Simulation summary

When the second transition state in the aqueous cleavage of the Ge-F bond of Ge(OH)3-F by HF (3 further explicit waters, etchant at 1 mol/L, associative path; at this point: Ge-F breaks and H transfer) is calculated with B3LYP-D4/C-PCM, the distance between the central Ge and the leaving F is 2.563 Å and the absolute value of the imaginary frequency is 80 cm^-1.